Computed values

[CCSD(T)//ωB97X-D3(BJ)] dissociative electron attachment to gas-phase SeHF yielding F⁻ and SeH (remark: not checked against measurements): E_th (thermochemical, 0 K) = -0.07 eV
[CCSD(T)//ωB97X-D3(BJ)] reaction InH(OH2)(g) + e⁻ → InH⁻(g) + H2O⁺(g) + e⁻ (remark: not checked against measurements): E_th (thermochemical, 0 K) = 12.49 eV
[CCSD(T)//ωB97X-D3(BJ)] dissociative ionization of gaseous SiH2I2 into SiH2I + I⁺ + 2 e⁻ by electron impact (remark: not checked against measurements): E_th (thermochemical, 0 K) = 13.26 eV
[r2SCAN-D4//ωB97X-D3(BJ)] the gas-phase dissociative electron attachment e⁻ + Zr(vinyl)4 → Zr(vinyl)3⁻ (rearranged) + C2H3 (remark: not checked against measurements; a ground state's spin is unsure): E_th (thermochemical, 0 K) = 2.62 eV